First-principles data

| crystal | method | remark | result |
|---|---|---|---|
| In2AsP(001)/Ag interface | r2SCAN with HSE06 band edges | this method failed a lab check: a barrier's change between two contacts on one III–V crystal; this method failed a lab check: a barrier's change between two nitrides or other such compounds on Si or Ge | electron barrier -0.0267 eV; hole barrier 0.777 eV |
| Ge(111)/NiSi interface | r2SCAN with HSE06 band edges | - | electron barrier 0.578 eV; hole barrier 0.0745 eV |
| Pm-3m YMg(100) on Cmcm SnSe(010) | r2SCAN+rVV10 with HSE06 band edges | this method failed a lab check: a barrier's change between two metals on one substrate | electron barrier -0.110 eV; hole barrier 0.599 eV |
| SrTe(100) with a Hf2S(10-12) overlayer | r2SCAN+rVV10 with HSE06 band edges | this method failed a lab check: a barrier's change between two metals on one substrate | electron barrier 0.0524 eV; hole barrier 2.15 eV |
| LiCl(100) with a ScSe(100) overlayer | r2SCAN+rVV10 with HSE06 band edges | this method failed a lab check: a barrier's change between two metals on one substrate | electron barrier 2.86 eV; hole barrier 5.03 eV |
| SrO(100) with a ZrSi(010) overlayer | r2SCAN+rVV10 with HSE06 band edges | this method failed a lab check: a barrier's change between two metals on one substrate | electron barrier 2.76 eV; hole barrier 2.01 eV |
| HfN on Si(001) | r2SCAN with HSE06 band edges | this method failed a lab check: a barrier's change between two nitrides or other such compounds on Si or Ge | electron barrier 0.317 eV; hole barrier 0.802 eV |
| monoclinic BiVO4(11-1) with a Pt(110) overlayer | r2SCAN+rVV10 with HSE06 band edges | this method failed a lab check: a barrier's change between two metals on one substrate | electron barrier 1.17 eV; hole barrier 1.97 eV |
| monolayer phosphorene on TiN(100) | r2SCAN+rVV10 with HSE06 band edges | this method failed a lab check: a barrier's change between two contacts, against spectra | electron barrier 0.180 eV; hole barrier 1.34 eV |
| Lu0.7Al0.3O1.5 in contact with 4H-SiC | r2SCAN with hybrid band edges | a learned potential made the glass; this method failed a lab check: barrier for electrons | electron barrier 0.571 eV |
| V5Si3 on Si(110) | r2SCAN with HSE06 band edges | - | electron barrier 0.538 eV; hole barrier 0.581 eV |
| ZnSe(110) with a Ti(10-11) overlayer | r2SCAN+rVV10 with HSE06 band edges | this method failed a lab check: a barrier's change between two metals on one substrate | electron barrier 0.327 eV; hole barrier 2.01 eV |
| Gd3Si5 on BeTe(001) | r2SCAN with HSE06 band edges | this method failed a lab check: a barrier's change between two contacts on one III–V crystal; this method failed a lab check: a barrier's change between two nitrides or other such compounds on Si or Ge; 4f levels left out | electron barrier 2.12 eV; hole barrier 0.283 eV |
| hexagonal CuI(11-20) with a CoSi2(110) overlayer | r2SCAN+rVV10 with HSE06 band edges | this method failed a lab check: a barrier's change between two metals on one substrate | electron barrier 1.95 eV; hole barrier 0.641 eV |
| MoO3(100) with a NiTe2(0001) overlayer | r2SCAN+rVV10 with HSE06 band edges | this method failed a lab check: a barrier's change between two metals on one substrate | electron barrier 0.289 eV; hole barrier 2.91 eV |
| Ru(0001) contact to ML phosphorene | r2SCAN+rVV10 with HSE06 band edges | the sheet didn't stay whole; this method failed a lab check: a barrier's change between two contacts, against spectra | electron barrier 0.574 eV; hole barrier 0.943 eV |
| I41/amd YSi2(103) on Fm-3m CaO(100), fit 2 | r2SCAN+rVV10 with HSE06 band edges | this method failed a lab check: a barrier's change between two metals on one substrate | electron barrier 1.94 eV; hole barrier 3.37 eV |
| Si(111)/Yb3Ge5 interface | r2SCAN with HSE06 band edges | - | electron barrier 0.266 eV; hole barrier 0.853 eV |
| Li3Sb(110) with a TiC(100) overlayer, lattice match 2 | r2SCAN+rVV10 with HSE06 band edges | this method failed a lab check: a barrier's change between two metals on one substrate | electron barrier 0.118 eV; hole barrier 0.911 eV |
| hexagonal BN(0001) with a TaSi2(10-10) overlayer, lattice match 2 | r2SCAN+rVV10 with HSE06 band edges | this method failed a lab check: a barrier's change between two metals on one substrate | electron barrier 2.02 eV; hole barrier 3.50 eV |
| Os(0001) bonded to delafossite-structured CuAlO2(01−12) | r2SCAN+rVV10 with HSE06 band edges | - | electron barrier 1.98 eV |
| hexagonal GaN(11-20) with a Sb(0001) overlayer | r2SCAN+rVV10 with HSE06 band edges | this method failed a lab check: a barrier's change between two metals on one substrate | electron barrier 1.57 eV; hole barrier 1.63 eV |
| Zr(0001) on KMgF3(110) (cubic perovskite structure) | r2SCAN+rVV10 with HSE06 band edges | - | electron barrier 2.67 eV |
| BaZrO3(110) with a FeCo(110) overlayer, lattice match 2 | r2SCAN+rVV10 with HSE06 band edges | this method failed a lab check: a barrier's change between two metals on one substrate | electron barrier 0.413 eV; hole barrier 4.27 eV |